{"compound": "CeIrSi3", "space_group": "I4mm", "method": "PBEsol+U", "remark": "doubtful", "magnetization M [μB/atom]": 0.04}
{"compound": "NaLaTe2", "space_group": "P-3m1", "method": "r²SCAN", "hole conductivity effective mass (directional harmonic mean) [mₑ]": 0.494}
{"compound": "barium disulfide", "space_group": "I4/mcm", "system": "(001) biaxial strain, ε = +1%", "method": "DD-r2SCANH", "computed direct gap Eg,dir [eV]": 3.308}
{"compound": "ZrNb4", "space_group": "R-3m", "method": "HSE", "bulk modulus B [GPa]": 154}
{"compound": "CdMg4O5", "space_group": "I-4m2", "method": "mTASK", "remark": "doubtful", "hole conductivity effective mass (directional harmonic mean) [mₑ]": 1.958}
{"compound": "Ti2SiC", "space_group": "R3m", "method": "HSE12s", "remark": "without LO-TO splitting", "highest-frequency Γ mode without LO–TO splitting [cm-1]": 668}
{"compound": "GaInS2", "space_group": "R3m", "system": "on the lattice of ScInS2", "method": "HSE", "remark": "doubtful: a control may not isolate what it is meant to, or may not be quite as described", "computed bandgap energy [eV]": 0.86}
{"compound": "TiRu2In", "space_group": "Fm-3m", "method": "rSCAN", "remark": "doubtful: it includes the strain energy of another functional's geometry", "E_form [eV/atom]": -0.43}